{"formula": "Nb₂Rh₂B₃", "sg": "Pc", "xc": "r2SCAN meta-GGA", "formation enthalpy [eV/atom]": -0.68}
{"formula": "MgW₂CoP₄", "sg": "R3̄m", "xc": "r2SCAN+rVV10", "formation enthalpy [eV/atom]": -0.51}
{"formula": "Ti2SnO6", "sg": "P-421m", "xc": "r2SCAN+rVV10", "formation enthalpy [eV/atom]": -2.89}
{"formula": "BiNi₂TiO₆", "sg": "P2₁", "xc": "r2SCAN+U+rVV10", "formation enthalpy [eV/atom]": -1.76}
{"formula": "Fe₂As", "sg": "Pmmn", "xc": "r2SCAN+rVV10", "formation enthalpy [eV/atom]": -0.05}
{"formula": "Si₂CO₆", "sg": "Cmcm", "xc": "r2SCAN+rVV10", "formation enthalpy [eV/atom]": -2.47}
{"formula": "Li₂MnO₂", "sg": "I4̄2d", "xc": "HSE06 hybrid DFT", "formation enthalpy [eV/atom]": -1.78}
{"formula": "Ni2Fe6O9(TeO3)2", "sg": "R32", "xc": "r2SCAN+U+rVV10", "formation enthalpy [eV/atom]": -1.49}
{"formula": "Hf₂O₃", "sg": "P4₂/nmc", "xc": "r2SCAN meta-GGA", "formation enthalpy [eV/atom]": -3.32}
{"formula": "ZrNO4", "sg": "P21", "xc": "r2SCAN+rVV10", "formation enthalpy [eV/atom]": -1.96}
{"formula": "Sc₂Sn₃N₄", "sg": "R3̄m", "xc": "r2SCAN+rVV10", "formation enthalpy [eV/atom]": -0.81}
{"formula": "RuIrTaSe₆", "sg": "Cm", "xc": "r2SCAN+rVV10", "formation enthalpy [eV/atom]": -0.63}
{"formula": "Mn2ZrO6", "sg": "P42/mnm", "xc": "r2SCAN meta-GGA", "formation enthalpy [eV/atom]": -2.49}
{"formula": "WMo₂N₃", "sg": "P6₃/mcm", "xc": "r2SCAN meta-GGA", "formation enthalpy [eV/atom]": -0.47}
{"formula": "LaZrO₂", "sg": "P2₁2₁2", "xc": "r2SCAN meta-GGA", "formation enthalpy [eV/atom]": -2.92}
{"formula": "Sn₃SiO₅", "sg": "P2₁", "xc": "r2SCAN+rVV10", "formation enthalpy [eV/atom]": -1.87}
{"formula": "SrMg₂N₂", "sg": "P3̄m1", "case": "spin-paired calculation", "xc": "r2SCAN meta-GGA", "formation enthalpy [eV/atom]": -0.87}
{"formula": "CoPd₂Te₂", "sg": "C2", "xc": "DFT (PBEsol)", "formation enthalpy [eV/atom]": -0.20}
{"formula": "InTiO₃", "sg": "Pbca", "xc": "r2SCAN+U", "formation enthalpy [eV/atom]": -2.60}
{"formula": "BaZnSb2O5", "sg": "I-4c2", "xc": "r2SCAN meta-GGA", "formation enthalpy [eV/atom]": -1.83}
{"formula": "MgVN₂", "sg": "P2₁/c", "xc": "r2SCAN+rVV10", "formation enthalpy [eV/atom]": -1.13}
{"formula": "LiMoO₃", "sg": "Cc", "xc": "r2SCAN+U", "formation enthalpy [eV/atom]": -2.09}
{"formula": "CaZnSnN₂", "sg": "R3̄m", "xc": "r2SCAN meta-GGA", "formation enthalpy [eV/atom]": -0.37}
{"formula": "Ni₃IrO₅", "sg": "Pmn2₁", "xc": "r2SCAN+U", "formation enthalpy [eV/atom]": -1.12}